Q: What does r²SCAN give for TiGeO₄ in Cmmm, no. 65?
A: The electron effective mass m* is 0.64 mₑ.

Q: What does PBE give for In₂GaAl₃Sb₆ in C2, no. 5?
A: The electron effective mass m* is 0.02 mₑ.

Task: estimate the PBEsol+D3(BJ) result for a two-dimensional crystal of In₃GaTe₄ in Pm, no. 6 (2L).
Answer: electron effective mass m* 0.13 mₑ

Task: estimate the r²SCAN result for Ga2Al2GeO8 in C2/m.
Answer: electron effective mass m* 0.36 mₑ

Task: estimate the mBJ result for PbAl2SnO6 in R3.
Answer: electron effective mass m* 0.67 mₑ

Q: What does SCAN give for BaSrHf2O6 in P4/mmm?
A: The electron effective mass m* is 0.48 mₑ.

Task: estimate the PBE result for Cd₈Te₆SeS in F-43m, no. 216.
Answer: electron effective mass m* 0.05 mₑ

Task: estimate the rev-vdW-DF2 result for CdPb₃O₄ in P4mm, no. 99.
Answer: electron effective mass m* 0.50 mₑ